DFT results

| Crystal | Case | Functional | Remark | E(substitutional Co) − E(most stable Co state there) [eV] | Relative energy of the substitutional Co–vacancy pair on Cu sites, referenced to the most stable Co state there [eV] |
|---|---|---|---|---|---|
| Co diffusion along the coincidence interface of Cu(111) with two sheets of graphene | near-coincidence match of 12:13 surface cells, in-plane rotation 16.1°, misfit accommodated by straining graphene -1.5% and -1.5% | RPBE+D4 | the same calculation in r2SCAN missed its lab check; an idealized interface | 0.00 | 1.16 |